Computed values

Calculations on the (001) surface of Sr2MnMoO6 in P21/c (ending in 2 O over MnMo, from the bulk band edges) with r2SCAN+U yield an IP of 5.16 eV.

With r²SCAN, we obtain for the (100) surface of Cu5O4(PO4)2 in P-1 (ending in O (out of 3 O) over O, half a plane of P, 2 O (out of 3 O) and O, from the bulk band edges) an IP of 8.84 eV.

Calculations on the (010) facet of BaZn(CN2)2 in Pbca, no. 61 (ZnN2-terminated, with C beneath, from the bulk band edges) with r²SCAN yield an IP of 5.68 eV.

With r²SCAN, we obtain for the (001) facet of ordered Hf0.75Ti0.25O2 in I-42m, no. 121 (terminated by 2 O, with 2 Hf beneath, from the bulk band edges) an IP of 8.11 eV.